Simulation summary

With r2SCAN+rVV10+SOC, we obtain for Pt3BiSb2 (space group Cmcm, orthorhombic) a D(E) averaged from about 0.4 eV below to about 0.4 eV above EF of 0.451 states/eV per atom.
With r2SCAN meta-GGA, we obtain for Ge4S2SeTe (space group R3m, rhombohedral) (R3m-ordered, unlike-pair fraction 10%) a D(E) averaged from about 0.4 eV below to about 0.4 eV above EF of 0.062 states/eV per atom and a configurational energy relative to the ordered R3m structure containing 20% unlike pairs of 1.910 meV atom⁻¹.
Calculations on TaVAl6 (space group Cmmm, orthorhombic) (ε_biax = -1% in the (010) plane) with DFT (PBEsol) yield a D(E) averaged from about 0.4 eV below to about 0.4 eV above EF of 0.244 states/eV per atom, a total energy per atom referenced to zero strain of 3.328 meV atom⁻¹ and a mean in-plane stress (negative in compression) of -3.559 GPa.
With r2SCAN meta-GGA, we obtain for Cu4MnNiGe2S8 (space group Amm2, orthorhombic) a D(E) averaged from about 0.4 eV below to about 0.4 eV above EF of 0.307 states/eV per atom, a DOS spin polarization near EF of 2.33 % and a maximum site-projected spin moment of 4.105 Bohr magnetons.